{"formula": "CSi₃", "sg": "Imm2, orthorhombic", "xc": "TPSS", "theoretical Eg [eV]": 0.0}
{"formula": "Bi₂CoO₆", "sg": "P-31m, trigonal", "case": "+2.4% [0001] uniaxial strain, lateral dimensions fixed", "xc": "SevenNet-l3i5 (machine-learned potential)", "ΔE vs. the undeformed cell [meV/atom]": 2.229, "applied uniaxial stress (σ > 0 for tension) [GPa]": 2.187}
{"formula": "Al₃As₂InSb₂", "sg": "R3m, rhombohedral", "xc": "r²SCAN", "enthalpy of formation [eV/atom]": -0.4}
{"formula": "CaMo₂O₄", "sg": "I4₁/amd, tetragonal", "case": "under uniaxial strain of +2.4% in the [100] direction", "xc": "r²SCAN", "lowest optical phonon frequency at Γ (imaginary shown as negative) [cm⁻¹]": -170.3}
{"formula": "Si₅Sn", "sg": "Imm2, orthorhombic", "case": "under uniaxial strain of -1.5% in the [001] direction", "xc": "LDA", "ΔE vs. the undeformed cell [meV/atom]": 1.585, "applied uniaxial stress (σ > 0 for tension) [GPa]": -1.534}
{"formula": "Mg₂S₂TeZn", "sg": "Cmc2₁, orthorhombic", "xc": "r²SCAN", "mean atomic volume [A^3/atom]": 25}
{"formula": "AlTi₂", "sg": "P6₃/mmc, hexagonal", "xc": "PET-OMAD-S (machine-learned potential)", "elastic tensor component C44 [GPa]": 58.81, "ν_VRH": 0.265, "longitudinal sound velocity vl (polycrystalline) [km s⁻¹]": 6.625, "shear sound speed (polycrystalline) [km s⁻¹]": 3.746, "Debye temperature from elastic constants [K]": 491.4}
{"formula": "Zr3InB4", "sg": "Pmmm", "xc": "GGA-PBEsol", "bulk resistivity at room temperature [μΩ-cm]": 28}